First-principles data

LiNbO3 in Cm by HSE -> computed least direct gap 3.55 eV; vs measured: LiNbO3 (R3c): smallest direct gap = 3.8 eV (single crystal, optical absorption)
tetragonal Cs₃RhTl₄ in P4/mmm by r²SCAN -> volume 47 Å³/atom